r²SCAN run on Zr4IrBi2 [I4/mcm] finished: E_form = -0.64 eV per atom
r²SCAN run on SrLa2SnC [P4/mmm] finished: Fermi-level density of states = 0.18 per eV per atom
r²SCAN run on K2ZnSiO4 [Pca2_1] finished: average Bader volume per K atom = 18.2 Å³, average Bader volume per Zn atom = 10.7 Å³, average Bader volume per Si atom = 2.8 Å³, average Bader volume per O atom = 16.2 Å³
r2SCAN+rVV10 run on C15H15N5O3Zn [P-1] finished: electric field gradient (EFG) V_zz at zinc nuclei = -3.83 ×10²¹ V/m², quadrupole asymmetry parameter for zinc = 0.21, absolute value of eQV_zz/h at the zinc nucleus = 11.3 MHz, highest Zn NQR frequency = 3.36 MHz
r²SCAN run on CaLa2Si6 [P6/mmm] finished: resistivity–mean free path product along the worst axis = 22.2 ×10⁻¹⁶ Ω m²
r²SCAN run on Au2InSb [P-6m2] finished: DOS(E_F) (with SOC) = 0.32 per eV per atom
r2SCAN+rVV10 run on La4Sb3Te [P2/c] finished: electric field gradient (EFG) V_zz at tellurium nuclei = 0.72 ×10²¹ V/m², quadrupole asymmetry parameter for tellurium = 0.61
r2SCAN+U shifted to the HSE06 gap run on Cs2NiAtO6 [C2/m] finished: refractive index n at 13° from [100] (λ = 589 nm) = 1.85, index of refraction along b at a wavelength of 589 nm = 1.88, refractive index (589 nm, 11° from c) = 2.21